Simulation summary

According to r2SCAN+rVV10, Na₂PdSe₂ (space group P2₁/c, no. 14) has an E_f of -0.8 eV/atom.